Calculated properties

With LDA, we obtain for cubic CrFeCoCd in F-43m a density of electronic states g(E) within roughly 0.2 eV on either side of the Fermi level of 1.306 states/eV per atom, an average electron speed at the Fermi level of 1.175 10⁵ m/s, a spin polarisation near the Fermi level of 43.11 % and a largest single-site spin moment (m_max) of 2.574 Bohr magnetons.

With PBE, we obtain for TiW in Cmmm a density of electronic states g(E) within roughly 0.2 eV on either side of the Fermi level of 1.411 states/eV per atom, an average electron speed at the Fermi level of 3.984 10⁵ m/s and a relative energy E_rel (reference: P4/mmm structure) of -158.0 meV atom⁻¹.